Simulation summary

1. tetragonal BaNi₂As₂: DFT (r2SCAN) optical dielectric constant (real part, 633 nm) 0.59, imaginary part of the dielectric function at 633 nm 8.5
2. La₄Bi₂N₂Se in C2/m: r2SCAN+rVV10 lanthanum 5d occupation number per atom 1.7, occupied La 5d band center relative to the Fermi level -2.82 eV, lanthanum 4f occupation number per atom 0.2, occupied La 4f band center relative to the Fermi level -2.14 eV, bismuth 6s occupation number per atom 1.7, occupied Bi 6s band center relative to the Fermi level -10.57 eV
3. KP2TeO8 in P-3: DFT (r2SCAN) absolute difference between majority- and minority-spin VBM energies 1.43 eV, width of the fully spin-polarized energy window above the CBM 4.08 eV
4. Ca₃Pt₃Tl₂Pb in Amm2: DFT (r2SCAN) interband contribution to ε_2 at 3 eV 10, interband contribution to ε_2 at 5 eV 6.3
5. KCoPO₄·H₂O in Pc: r2SCAN+U pressure derivative of the band gap -9.5 meV/GPa, computed band-gap deformation potential dE_g/d ln V 0.49 eV, computed derivative of the smallest direct gap with respect to ln V 0.44 eV, logarithmic volume derivative of the magnetic moment 0.02, B 51.8 GPa
6. K₂Cu₂GeBr₆ in C2/m: r2SCAN+rVV10 ΔE(VB1–VB2) 0.16 eV
7. C₁₃H₆F₄I₂N₂S in P1̄: r2SCAN+rVV10 principal component of the electric field gradient at the sulfur site 21.6 ×10²¹ V/m², EFG asymmetry (S) 0.37, magnitude of the S quadrupole coupling constant 36.3 MHz, maximum sulfur nuclear quadrupole resonance (NQR) frequency 18.6 MHz
8. Y4Cu3In in R-3m: DFT (r2SCAN) optical dielectric constant (real part, 633 nm) -0.46, imaginary part of the dielectric function at 633 nm 11
9. Y₃Ag₃SnSe₈ in R3̄m: r2SCAN+rVV10 average Bader volume of Ag 19.4 Å^3, average Bader volume of Y 15.2 Å^3, average Bader volume of Sn 17.0 Å^3, average Bader volume of Se 31.6 Å^3
10. NdAgPb in P6₃mc: DFT (r2SCAN) reflectance at 450 nm 47 %, reflectance at 550 nm 54 %, reflectance at 633 nm 56 %, reflectance at 650 nm 57 %
11. TiPt8Cu2 in C2/m: DFT (r2SCAN) average Bader volume of Ti 8.5 Å^3, average Bader volume of Pt 16.5 Å^3, average Bader volume of Cu 10.5 Å^3
12. TiAgIn₂ in P4/mmm: DFT (r2SCAN) bulk elastic modulus 88 GPa
13. KFe(SeO₄)₂ in C2/m: r2SCAN+U potassium 3p occupation number per atom 6.0, band center ε_3p − E_VBM of occupied K states -10.48 eV, iron 3d occupation number per atom 5.6, band center ε_3d − E_VBM of occupied Fe states -5.60 eV, selenium 4p occupation number per atom 1.4, band center ε_4p − E_VBM of occupied Se states -5.29 eV
14. Ba2CaPt7B2 in R-3m: DFT (r2SCAN) bulk resistivity times mean free path along the axis where the product is largest 59.6 ×10⁻¹⁶ Ω m²
15. CsZnAsTe₃ in P2₁/m: r2SCAN+rVV10 cesium 5p occupation number per atom 6.0, band center ε_5p − E_VBM of occupied Cs states -8.67 eV, zinc 3d occupation number per atom 10, band center ε_3d − E_VBM of occupied Zn states -6.65 eV, arsenic 4s occupation number per atom 1.9, band center ε_4s − E_VBM of occupied As states -10.06 eV
16. Bi₃CuO₆ in P2/m: DFT (r2SCAN) principal component of the electric field gradient at the copper site -10.3 ×10²¹ V/m², EFG asymmetry (Cu) 0.02, magnitude of the Cu quadrupole coupling constant 55.1 MHz, maximum copper nuclear quadrupole resonance (NQR) frequency 27.5 MHz